{"formula": "amorphous SiO2 film on amorphous InGaZnO4", "case": "O atom (bonded to 1 Si at 1.58 Å and 1 In at 1.98 Å with an angle of 153°; 2.7 Å from the defect's centre; 1.2 Å into the amorphous SiO2 from the interface) at an O vacancy (charge 0; 1.3 Å into the amorphous InGaZnO4 from the interface) in a stack", "xc": "hybrid DFT (HSE06)", "remark": "one small model of the interface; includes a wider rearrangement of the stack", "ground-state intrinsic atomic orbital charge q_IAO of O [e]": -0.91}
{"formula": "SiO2/Si(001)", "case": "O atom (bonded to 2 Si at 1.57 to 1.80 Å with an angle of 144°; 3.6 Å from the defect's centre; 3.1 Å into the amorphous SiO2 from the interface) at an O dangling bond (backed by one Si) (charge -1; 4.0 Å into the amorphous SiO2 from the interface) in a stack", "xc": "hybrid DFT (HSE06)", "remark": "one small model of the interface", "ground-state intrinsic atomic orbital charge q_IAO of O [e]": -0.94}
{"formula": "orthorhombic HfO2(100) on amorphous Al2O3", "case": "O atom (bonded to 3 Hf at 2.03 to 2.16 Å; 5.8 Å into the orthorhombic HfO2 from the interface) in a stack", "xc": "hybrid DFT (HSE06)", "remark": "one small model of the interface", "ground-state intrinsic atomic orbital charge q_IAO of O [e]": -0.78}
{"formula": "m-HfO2(001) on a-SiO2", "case": "O atom (bonded to 2 Si at 1.61 to 1.62 Å with an angle of 130°; 6.7 Å into the amorphous SiO2 from the interface) in a stack", "xc": "hybrid DFT (HSE06)", "remark": "one small model of the interface", "ground-state intrinsic atomic orbital charge q_IAO of O [e]": -0.93}
{"formula": "SiO2 on diamond(111)", "case": "O atom (bonded to 2 Si at 1.61 to 1.62 Å with an angle of 136°; 5.2 Å into the amorphous SiO2 from the interface) in a stack", "xc": "hybrid DFT (HSE06)", "remark": "one small model of the interface", "ground-state intrinsic atomic orbital charge q_IAO of O [e]": -0.92}
{"formula": "amorphous Al2O3 film on amorphous In3GaZn2O8", "case": "O atom (bonded to 3 Al at 1.73 to 2.07 Å; 4.2 Å into the amorphous Al2O3 from the interface) in a stack", "xc": "hybrid DFT (HSE06)", "remark": "one small model of the interface", "ground-state intrinsic atomic orbital charge q_IAO of O [e]": -0.92}
{"formula": "SiO2 on the polar faces of 4H-SiC (model 4)", "case": "O atom (bonded to 2 Si at 1.63 to 1.65 Å with an angle of 131°; 3.0 Å from the defect's centre; 0.9 Å into the amorphous SiO2 from the interface at the Si face (0001) of 4H-SiC) at a regular C-C bond with added H (charge -1; 0.5 Å into the 4H-SiC from the interface at the Si face (0001) of 4H-SiC) in a stack", "xc": "hybrid DFT (HSE06)", "remark": "one small model of the interface; the named bond stays whole, and another breaks", "ground-state intrinsic atomic orbital charge q_IAO of O [e]": -0.91}
{"formula": "amorphous HfO2 on single-layer MoS2", "case": "O atom (bonded to 2 Hf at 1.99 to 2.02 Å with an angle of 153°; 1.7 Å from the defect's centre; 2.4 Å into the amorphous HfO2 from the interface) at an O vacancy (charge +2; 2.1 Å into the amorphous HfO2 from the interface) in a stack", "xc": "HSE06 on HSE06+D3(BJ) geometries", "remark": "one small model of the interface", "ground-state intrinsic atomic orbital charge q_IAO of O [e]": -0.79}